Computed values

DFT-r2SCAN predicts that KLuSe2 (R-3m) has a formation energy per atom of -1.99 eV atom⁻¹.